First-principles data

Calculations on an isolated slab with 8 metal-atom layers built from bulk ferroelectric Pca21 HfO2 in the (011) orientation (polar axis c, with 5 H2O taken up on each face per 37 Å² cell) with r2SCAN on r2SCAN+rVV10 geometries (remark: not checked against measurements; some molecules are loosely bound and turn easily; sensitive to the arrangement of H) yield a vacuum level at the polarization's positive face minus that at its negative face of -2.50 eV. Calculations on an O atom (bonded to 3 Ga; 2.88 Å from the defect) at interstitial H (charge -1; as H on metal; nearest metals Ga at 1.5 Å, Ga at 3.0 Å, Ga at 3.1 Å, Ga at 3.1 Å and Ga at 3.2 Å) in amorphous Ga2O3 with r2SCAN (remark: not checked against measurements; a learned potential made the glass; usually not the lowest form at this charge; without the cell's charged background, about 0.2 eV higher per unit of positive charge; with the core hole its sign may differ) yield an initial-state O 1s binding-energy shift (relative to its element's mean in the defect-free film) of 0.49 eV and an initial-state O 1s binding-energy shift (relative to the same atom without the defect) of 0.05 eV. Calculations on SrHfO3 perovskite ((001) film at -1% biaxial strain, space group P21/m, pseudocubic axes a ≤ b) with PBEsol (remark: not checked against measurements) yield a lattice constant a of 4.031 Å, a lattice constant b of 4.031 Å, a lattice constant c of 4.101 Å, a volume per formula unit of 66.63 Å³, a mean bond angle at the anions that join octahedra of 155.9 degrees and a largest deviation of a cell angle from 90° of 0.4 degrees. Calculations on the reaction O-H* + Ru(EtCp)(dmpd) → O-Ru(dmpd)* + EtCpH (Ru(EtCp)(dmpd) = (2,4-dimethylpentadienyl)(ethylcyclopentadienyl)ruthenium) on β-Si3N4(0001) with 6.0 OH and 6.0 NH per nm² (1.50 nm² cell, gas at 10 Pa) with transition-state theory on rev-vdW-DF2//r2SCAN+rVV10 (remark: this method missed its lab check on sticking probabilities; the slab has a lower form; with estimated vibrations) yield a log10 of the rate constant of the reaction from the adsorbed state in s⁻¹ (250 °C) of -2.5. Calculations on Ru in place of one Pd atom in the top plane of the Pd(100) surface with RPBE on rescaled rev-vdW-DF2 geometries (remark: the same calculation in rev-vdW-DF2 missed its lab check on pure metals; magnetic, but relaxed without spin) yield a substitution energy (Ru taken from solid Ru, Pd returned to solid Pd) of 1.09 eV and a segregation energy (from the like site 3.9 Å deep, negative if this site is favored) of 0.60 eV. Calculations on the (P(Si) + O(i)) complex in 4H-silicon carbide (4H polytype, charge +1, C1 symmetry, local vibrational mode: the 3rd highest of 3 found about its light atoms, mostly of atoms other than the defect's O and P, in a phonon gap) with HSE06 at r2SCAN's lattice (remark: its lab check passed, but had no case like this; the defect has a further local mode, which wasn't calculated) yield a harmonic wavenumber of 713 cm-1. Calculations on a C atom (bonded to H and 2 C) of intact adsorbed acetylacetone (enol) on bare Cu(111) (coverage 1.14 per nm²) with RPBE ΔSCF on r2SCAN+rVV10 geometries (remark: its lab check passed, but had no case like this) yield a core-level C 1s binding energy (from the Fermi level, calibrated to one measured line) of 284.31 eV. Calculations on an O atom (bonded to 2 In and 1 Ga; to 3 In and 1 Ga without the defect; 3.08 Å from the defect) at an O vacancy (charge +2; the missing O was bonded to 2 In and 1 Ga; nearest metals Ga at 2.1 Å, In at 2.4 Å, In at 2.8 Å, Ga at 3.5 Å and In at 3.8 Å) in InGaZnO4 (amorphous, quench rate = 270 K/ps) with r2SCAN (remark: such values missed their lab check; a learned potential made the glass; includes a lasting rearrangement of the glass) yield a quadrupole coupling C_Q of ¹⁷O of 3.55 MHz and a field-gradient asymmetry η of 0.58. With PBEsol, we obtain for a 1T-HfS2-monolayer-supported Cu3 cluster (unreacted with the surface) (remark: the same calculation in r2SCAN+rVV10 missed its lab check; the flat form isn't level) an energy of the heaped or upright form less the flat-lying form of -0.21 eV. With rev-vdW-DF2, we obtain for the surface reaction CH3O_ads → CH3_ads + O_ads on single-crystal Rh(211) (remark: not checked against measurements) a reaction energy (each species adsorbed separately) of -0.27 eV. Calculations on the P21/c monoclinic phase of HfO2 with Gd dopants at 6.25% of cation sites and charge-neutralizing O vacancies at 1.56% of sites (clamped to the polar phase's (111) plane at -1% biaxial strain, in its own lowest orientation, one quasi-random Hf30Gd2O63 cell) with r2SCAN (remark: not checked against measurements; the monoclinic phase is strongly distorted) yield a mean static permittivity (at fixed strain) of 22.6, a static permittivity normal to the film (at fixed strain, with its long axis at about 55° to the film's normal, its twofold axis at about 55° to the film's normal and the normal within its acute angle) of 21.9, a mean optical permittivity of 4.50, a lowest principal static permittivity (at fixed strain) of 16.0, a middle principal static permittivity (at fixed strain) of 21.7 and a highest principal static permittivity (at fixed strain) of 30.0. With PBEsol, we obtain for Zr-doped wurtzite Al0.75Sc0.25N with Zr on 18.8% of cation sites and charge-compensating vacancies on 6.25% of cation sites (stress-free, one quasi-random Al24Sc12Zr9N48 cell) (remark: not checked against measurements) a lattice constant a of 3.441 Å and a lattice constant c of 4.597 Å. Calculations on gaseous TaCl5(NMe3) (name: pentachloro(trimethylamine)tantalum) with B2GP-PLYP-D3(BJ)//ωB97X-D3(BJ) (remark: not checked against measurements) yield a vertical ionization energy of 10.42 eV, an adiabatic ionization energy (the cation is in loosely held pieces) of 8.50 eV, a vertical electron affinity of 1.83 eV, an adiabatic electron affinity of 2.15 eV and an anion vertical detachment energy of 2.39 eV. Calculations on the model's 17 O atoms bonded to two Y and one Si in the amorphous SiO2 in a stack of amorphous Y2O3 on amorphous SiO2 with PBEsol on HSE06 geometries (remark: atoms' shifts narrowly missed their lab check; one small model of the interface; includes this model's interface dipole) yield a mean initial-state O 1s binding-energy shift (relative to the mean line inside the amorphous Y2O3) of 0.49 eV, a lowest initial-state O 1s binding-energy shift (relative to the mean line inside the amorphous Y2O3) of -0.08 eV and a highest initial-state O 1s binding-energy shift (relative to the mean line inside the amorphous Y2O3) of 0.92 eV. Calculations on the point defect H(i) in trigonal diniobium nitride in P-31m (most stable site, H next to 6 Nb and 2 N, H taken from H2 gas) with r2SCAN (remark: not checked against measurements) yield a solution energy (without zero-point energy) of -0.06 eV and a solution energy (with zero-point energy) of -0.05 eV. With HSE06, we obtain for oxygen vacancy with incorporated hydrogen near the interface between amorphous HfO2 and the amorphous InGaZnO4 beneath it (2.4 Å into the amorphous InGaZnO4 from interface 1) (remark: one site in one model; includes a wider rearrangement of the stack; not checked against measurements) a binding energy (positive if bound) relative to a free H atom (charge +1 before and after) of 2.66 eV. With ωB97M-V//ωB97X-D3(BJ), we obtain for the gas-phase ion-pair formation e⁻ + Ti(MeCp)I3 → TiI3⁻ + MeCp⁺ + e⁻ (remark: not checked against measurements; far from the other functionals; the double hybrid and the other functionals disagree; a ground state's spin is unsure) a thermochemical threshold energy at 0 K of 8.33 eV. Calculations on an In atom (bonded to 5 O at 2.06 to 2.40 Å) in a-In–Ga–Zn–O with cation ratio In:Ga:Zn = 4:1:1 (defect-free, quenched sample 3) with r2SCAN (remark: such values missed their lab check, which had only other elements; a learned potential made the glass) yield a quadrupole coupling C_Q of ¹¹⁵In of -272 MHz and a field-gradient asymmetry η of 0.21. With transition-state theory on rev-vdW-DF2//r2SCAN+rVV10, we obtain for the reaction Ru(dmbd)(CO)3 → C9H9O3Ru* + H* (by C-H scission; Ru(dmbd)(CO)3 = tricarbonyl(2,3-dimethylbutadiene)ruthenium) at a full inhibitor layer of 3-hexyne (bound by hexyne → C6H9* + ½ H2; 3.2 per nm²), less one molecule per cell, on bare Ru(0001) (1.57 nm² cell, gas at 10 Pa) (remark: not checked against measurements; a product has no bond to the surface, and might desorb; with estimated vibrations) a log10 of the reverse rate constant in s⁻¹ (250 °C) of 11.0. Calculations on a full inhibitor layer of trimethoxy(propyl)silane (bound by Si(nPr)(OMe)3 + H* → SiC5H13O2* + CH4O) on amorphous WO3 with 4.1 OH per nm² (a model of tungsten's native oxide) (1.46 nm² cell, 2.0 molecules per nm²) with r2SCAN+rVV10 (remark: one patch of a glass that a learned potential made) yield a diameter of the widest opening once the most weakly held molecule is removed of 4.7 Å, a fraction of the surface covered by the molecules' van der Waals spheres of 0.86, a diameter of the widest opening of 1.9 Å and a mean height of the molecules' top atoms above the surface of 4.8 Å. Calculations on Re-substituted 2H-MoS2 (P63/mmc, 12.5% of the Mo sublattice, 2.3×10²¹ dopants/cm³) (bulk layered crystal, periodic array of neutral dopants, at the undoped r2SCAN+rVV10 lattice, no spin-orbit coupling) with TASK on r2SCAN+rVV10 geometries (remark: the same calculation in HSE06 missed its lab check; the sampled k-points may miss some valleys) yield an optical effective mass (undoped host with as many electrons in jellium) of 0.848 m_e and a unscreened plasma energy (undoped host with as many electrons in jellium) of 1.94 eV. Calculations on a surface Ir atom (bonded to O and 9 Ir, and to Zn of the adsorbate; 1.2 Å below the adsorbate-free surface's top heavy atom; one of 3 alike) beside reacted ZnMe2 (split into CH3Zn (on Ir) and CH3 (on Ir)) on p(2×2)-O/Ir(111) (0.25 ML, fcc hollow) (coverage 0.98 per nm²) with r2SCAN on r2SCAN+rVV10 geometries (remark: other products may be lower) yield a Bader charge of Ir (ground state) of 0.12 e and a Bader charge of Ir (with the core hole, counting its charge) of -0.03 e. With r2SCAN + T-matrix and Boltzmann transport, we obtain for the point defect Ni(i) in aluminum nitride (neutral, 1e20 defects/cm³) (remark: this method missed its lab check) a mean phonon-defect scattering rate from the force-constant change alone (2 THz) of 0.12 ns⁻¹, a mean phonon-defect scattering rate from the force-constant change alone (3 THz) of 0.70 ns⁻¹, a mean phonon-defect scattering rate from the force-constant change alone (4 THz) of 2.7 ns⁻¹, a mean phonon-defect scattering rate from the force-constant change alone (6 THz) of 22 ns⁻¹, a mean phonon-defect scattering rate from the force-constant change alone (8 THz) of 100 ns⁻¹ and a mean phonon-defect scattering rate from the force-constant change alone (12 THz) of 160 ns⁻¹. With RPBE//rev-vdW-DF2, we obtain for the surface reaction MoOF_ads → MoF_ads + O_ads on single-crystal Mo(111) an activation barrier from the adsorbed reactant of 0.75 eV.